{"formula": "zinc-blende gallium nitride", "sg": "F-43m, No. 216", "case": "under uniaxial strain of +2.25% in the [111] direction, other dimensions fixed", "xc": "GGA-PBE", "computed electronic band gap [eV]": 1.34, "experimental value": "unstrained GaN (zincblende, F-43m): band gap 3.23 eV (298 K)"}
{"formula": "cubic cesium lead chloride", "case": "under biaxial strain of -0.8% in the (001) plane", "xc": "HSE06@PBE", "computed electronic band gap [eV]": 2.67}